{"formula": "rhombohedral ordered In0.5Al0.5P0.5Sb0.5", "sg": "R3m", "case": "(11-20) surface plane, film thickness 6.3 Å", "xc": "HSEsol+SOC", "ionization potential [eV]": 5.36}
{"formula": "monoclinic Cl3 Cr1 Rb1", "sg": "C2/c", "case": "(110) surface plane, film thickness 12.0 Å", "xc": "HSEsol", "remark": "not the ground state", "ionization potential [eV]": 5.32}
{"formula": "BeO", "sg": "F-43m", "case": "(110) surface, 13.4 Å film", "xc": "DFT-PBEsol", "ionization potential [eV]": 7.27}
{"formula": "barite (BaSO4)", "case": "(100) surface plane, film thickness 8.8 Å", "xc": "DFT-HSE06", "ionization potential [eV]": 7.08}
{"formula": "Ba2GeNAs", "sg": "P21/m", "case": "(010) surface, 10.4 Å film", "xc": "DFT (LDA)", "ionization potential [eV]": 2.87}
{"formula": "Br3 Rh1", "case": "nanosheet", "xc": "DFT-PBEsol", "ionization potential [eV]": 6.00}
{"formula": "Be3 N2", "case": "(10-10) surface slab, t ≈ 7 Å, outermost Be atoms replaced with Zn", "xc": "HISS", "ionization potential [eV]": 5.05}
{"formula": "Mg3Se2Te", "sg": "Cc", "case": "(010) surface, 19.4 Å film", "xc": "HISS", "ionization potential [eV]": 6.92}
{"formula": "tetragonal N2 Sc1 Y1", "sg": "I41/amd", "case": "(001) surface plane, film thickness 11.6 Å", "xc": "DFT-PBEsol", "ionization potential [eV]": 3.30}
{"formula": "ordered HfPtS1.5Se2.5", "case": "neutral Se vacancy (VSe) (site 3 of 3) in a sheet, supercell of 36 atoms", "xc": "DFT-PBEsol", "remark": "doubtful", "ionization potential [eV]": 5.47}
{"formula": "monoclinic Br2 Cd1 O2 Sn2", "sg": "C2/m", "case": "nanosheet, number of layers: 2", "xc": "r2SCAN+rVV10", "ionization potential [eV]": 6.04}
{"formula": "trigonal As1 O6 Pt1 Tl1", "sg": "P312", "case": "(11-20) surface plane, film thickness 10.2 Å", "xc": "DFT-PBEsol", "ionization potential [eV]": 6.80}